Calculated properties

1. Al3MnY3Si2 (P-62m): r2SCAN meta-GGA E_form -0.67 eV atom⁻¹
2. LaYbH2O4 (Pm), -2.4% biaxial strain in the (100) plane: HSE06 hybrid DFT atomic volume 11.4 Å3/atom
3. Zr8In4Al3Ga (I4/mmm): vdW-DF3-opt2 (remark: doubtful: it includes the strain energy of another functional's geometry) E_form -0.43 eV atom⁻¹
4. ordered Cs2AgP0.5As0.5 (Amm2): r2SCAN meta-GGA atomic volume 36.1 Å3/atom
5. Si2H2Cl4 (P2_1/c): DFT-LDA atomic volume 19.6 Å3/atom
6. ordered Ga0.25In0.25Al0.5N (C2/m), uniaxially strained by -1.5% along [001]: DFT (PBEsol) strain energy Es 2.642 meV per atom, stress along the uniaxial loading direction (positive for tension) -5.816 GPa
7. CuNiW (Cmmm): DFT (PBEsol) atomic volume 12.5 Å3/atom
8. ordered Ba0.2Ca0.8Te0.6Se0.4 (Cm), +2.4% equibiaxial strain in (010): r2SCAN+D4 (remark: doubtful) CBM effective mass 0.40 m₀
9. Ba2WInO6 (Fm-3m): PET-MAD-S 1.6 (machine-learned potential) lowest optical phonon frequency at Γ (imaginary shown as negative) 76.87 cm⁻¹
10. Ga2SeTe2 (Imm2), ε = +2.25% along [100], all other strain components zero: r2SCAN meta-GGA CBM effective mass 0.16 m₀
11. In4AgTa5 (P4/mmm), at 8 GPa: r2SCAN meta-GGA near-Fermi-level density of states (DOS, window half-width ≈ 0.2 eV) 0.505 states/eV per atom
12. InZnAuSe3 (Cm): DFT (PBEsol) atomic volume 25.5 Å3/atom
13. W3Si2 (P4/mbm), -2% equibiaxial strain in (001): DFT (PBEsol) atomic volume 14.0 Å3/atom
14. ZnCl2, two-dimensional crystal: PBEsol+U E_vac − E_CBM 2.82 eV
15. CoFe3Mn (I4mm), in the MnFe3Pt lattice: r2SCAN meta-GGA net magnetization 2.73 μB per atom
16. P3Cl14Br (I4/m): MACE-MPA-0+D3(BJ) (machine-learned potential) E_form -0.83 eV atom⁻¹